We ran RPBE//rev-vdW-DF2 on the reaction cyclo[C(CHCH)CCCHCH]* → cyclo[C(CH)CCCHCH]* + CH* on Si-terminated NiSi2(111) (remark: not checked against measurements) and found that its reaction energy relative to isolated adsorbed species, without coadsorbate interactions is 1.53 eV.
We ran ωB97M-V/SMD//B3LYP-D4 on Si–O bond hydrolysis of SiF<sub>3</sub>-OH in water (3 additional explicit water molecules, pure water, associative mechanism) (remark: this method missed its lab check) and found that its Gibbs free energy of the reactant complex relative to the separated reactants at 25 °C is 11.5 kJ mol⁻¹, its relative Gibbs energy of TS1 (Si-O formation, 25 °C, separated reactants taken as zero) is 13.8 kJ mol⁻¹, its G<sub>rel</sub> of the 1st intermediate (adduct, T = 25 °C, referenced to separated reactants) is 7.3 kJ mol⁻¹, its ΔG of the second intermediate vs. separated reactants (adduct, 25 °C) is 8.6 kJ mol⁻¹, its G<sub>rel</sub> of the 3rd TS (H transfer, T = 25 °C, zero at separated reactants) is 9.4 kJ mol⁻¹ and its G<sub>rel</sub> of the 3rd intermediate (adduct, T = 25 °C, zero at isolated reactants) is 9.2 kJ mol⁻¹.
We ran HSE06 on the F<sub>i</sub> defect in tetragonal perovskite BTO (Δμ<sub>i</sub> = 0 for all elements, relative to the elemental phases) (remark: the perfect host is probably unstable at 0 K; a lower state may be missing; not checked against measurements) and found that its energy of defect formation with the Fermi level at the gap centre is -0.61 eV, its q minimizing the formation energy E<sub>f</sub>(q) at E<sub>F</sub> = E<sub>g</sub>/2 above the VBM is 1 e, its formation energy at the VBM for charge state +1 is -2.29 eV and its formation energy at the VBM for charge state -1 is 2.35 eV.
When NiCl<sub>2</sub>/SiH<sub>4</sub>/H<sub>2</sub> thermal ALD of NiSi (dosed in that order) on Ni/Si-terminated NiSi(111) (doses: 10 Pa for 2 s then 100 Pa for 10 s then 100 Pa for 10 s, with 5 s purges) is calculated with a mean-field microkinetic model on RPBE//rev-vdW-DF2 (worse than guessing on published processes) (remark: this model missed its lab check; growth from the precursor alone may be false; some by-products' volatility is assumed; self-limited growth, off the film's composition; not yet steady), the net Ni loading per cycle at T = 100 °C is 0.38 atoms/nm² and the net Si loading per cycle at T = 100 °C is 0.00 atoms/nm².
When the gas-phase reaction [In(OEt)]2 → 2 In(OEt) is calculated with a collision-limit estimate on CCSD(T)//PBE0-D3(BJ) (remark: not checked against measurements), the log₁₀ of the upper-bound high-pressure-limit rate coefficient in s⁻¹ at 200 °C is 1.2, the log₁₀ of the upper-bound high-pressure-limit rate coefficient in s⁻¹ at 300 °C is 4.3 and the log₁₀ of the upper-bound high-pressure-limit rate coefficient in s⁻¹ at 400 °C is 6.4.
We ran r²SCAN on a Zn atom (neighbours O at 1.84, 1.93 and 1.95 Å; nearest metal Zn at 2.82 Å; 2.22 Å from the defect) at an O vacancy (charge +1; the missing O was bonded to 1 In, 1 Ga and 2 Zn; nearest metals In at 1.8 Å, Zn at 2.2 Å, Zn at 2.6 Å, Ga at 3.0 Å and Ga at 3.6 Å) in amorphous InGaZnO_x (In/Ga/Zn molar ratio 3/1/2) (remark: not checked against measurements; a learned potential made the glass; the isotropic part lacks core polarization; this form is never the stable one in HSE06) and found that its isotropic ⁶⁷Zn hyperfine coupling constant is 17.5 MHz, its smallest-magnitude principal value of the ⁶⁷Zn hyperfine tensor is 13.1 MHz, its intermediate-magnitude principal value of the ⁶⁷Zn hyperfine tensor is 15.5 MHz and its ⁶⁷Zn hyperfine coupling A<sub>zz</sub> (largest-magnitude principal value) is 23.9 MHz.
We ran harmonic transition-state theory on rev-vdW-DF2 on the reaction O2* → 2 O* on Ru(0001) precovered with 2.9 tmm per nm² (1.02 nm² cell, tmm: trimethylenemethane) (remark: this method missed its lab check on clean surfaces' barriers; any barrier to entering the layer is left out; no saddle, as the path falls straight to the products) and found that its log10(s<sub>r</sub>) at 300 °C, with s<sub>r</sub> the reactive sticking coefficient without blocking by the layer is 0.0.
We ran r2SCAN on r2SCAN+rVV10 geometries on a surface O atom (bonded to Ge, and to Hf of the adsorbate; level with the adsorbate-free surface's top heavy atom) beside the adsorbed product of the step O-H* + Hf(NEtMe)4 → O-Hf(NEtMe)3* + HNEtMe on OH/H-terminated Ge(100)-(2×1) (one of each per dimer, all OH on the same side of the dimer row) (surface coverage 0.78 nm⁻²) (remark: the product may have lower forms) and found that its Bader atomic charge q(O) in the electronic ground state is -1.27 e and its O Bader charge (core-hole state, incl. hole charge) is -0.77 e.